{"formula": "manganese cobalt silicide Mn3Co3Si2", "sg": "R3m, No. 160", "case": "(11-20) facet, 7.9-Å-thick slab", "xc": "HSE06", "work function [eV]": 4.35}
{"formula": "(001)-oriented low-temperature orthorhombic NaCN surface", "sg": "Pmmn, No. 59", "case": "19.4-Å-thick slab", "xc": "HISS", "calculated band gap [eV]": 6.96}
{"formula": "LaRuPd2Al4", "sg": "R-3m", "case": "neutral Pd-on-Al antisite (13-fold site), 32-atom cell", "xc": "PBEsol", "density of states within about 0.4 eV of the Fermi level [states/eV per atom]": 0.437}
{"formula": "intermetallic Ba5Al6", "sg": "P-6m2, No. 187", "case": "Rb atom occupying a Ba lattice site (RbBa) (5-fold site), 1 out of 15", "xc": "HSE06", "substitution energy [eV]": 1.12}
{"formula": "intermetallic Ba4Mg5La", "sg": "P4/mmm, No. 123", "xc": "PBEsol", "lowest optical phonon at the zone centre (negative if imaginary) [cm⁻¹]": 35.27}
{"formula": "Hf5TiC2N4", "sg": "C2/m, No. 12", "case": "Zr atom occupying a Hf lattice site (ZrHf) (site 2 of 3), 20% Zr substitution", "xc": "LDA", "density of states within about 0.4 eV of the Fermi level [states/eV per atom]": 0.289}
{"formula": "calcium palladium germanide CaPdGe", "sg": "P2_1/c, No. 14", "case": "(010) facet, 8.6-Å-thick slab", "xc": "HSE06", "density of states within about 0.2 eV of the Fermi level [states/eV per atom]": 0.395}
{"formula": "ZrBrCl", "case": "sheet", "xc": "SCAN+rVV10", "remark": "doubtful", "electron affinity [eV]": 3.03}
{"formula": "TiAlN", "sg": "I-4m2", "case": "(100) surface, 8.3 Å film", "xc": "rMS-RPBEl", "density of states within about 0.2 eV of the Fermi level [states/eV per atom]": 0.579}
{"formula": "SrCrF5", "sg": "C2/c", "case": "Cl substituting for F (site 3 of 3), 1 in 20", "xc": "PBEsol+DMFT", "largest lasting moment of a d shell in the paramagnet [μB]": 2.946, "largest instantaneous moment of a d shell [μB]": 3.042}
{"formula": "KNaPH", "sg": "P3m1, No. 156", "xc": "HSE06", "energy of formation [eV per atom]": -0.36}
{"formula": "CuI2O6", "sg": "P2_1/m, No. 11", "xc": "rVV10", "calculated widest gap near the Fermi level [eV]": 1.169, "calculated gap between filled and empty levels [eV]": 0.567}
{"formula": "Mg2Zn6SeS3Te4", "sg": "Fmm2, No. 42", "xc": "PBEsol", "volume [Å³ per atom]": 24.7}
{"formula": "Pb6S5", "sg": "C2/m", "xc": "HSE06", "calculated band gap [eV]": 0.00}
{"formula": "GaAl4As2Sb3", "sg": "Cm", "case": "P substituting for Sb (next to 4 Al), 1 in 18", "xc": "DD-RSH-CAM", "calculated widest gap near the Fermi level [eV]": 1.377, "calculated gap between filled and empty levels [eV]": 1.377}
{"formula": "intermetallic CaLaCuGa", "case": "(110) slab, ~10 Å thick, outermost Ca replaced by Ba", "xc": "HISS", "work function [eV]": 2.28}